DFT results

Ca₃Ag₃AsP₂ (space group P-62c) / rVV10 (remark: doubtful: it includes the strain energy of another functional's geometry) / energy difference ΔE with respect to the P-62m arrangement having 67% dissimilar-atom pairs: 7.642 meV atom⁻¹